- Fe₄Pd₅ (I4/mmm, no. 139): HISS (remark: doubtful: the cells may be in different spin or electronic states, so their differences needn't come from the stated change) density of electronic states g(E) within roughly 0.4 eV on either side of the Fermi level 0.360 states/eV per atom, degree of spin polarisation around E_F -42.91 %, largest atomic spin magnetic moment 3.449 μB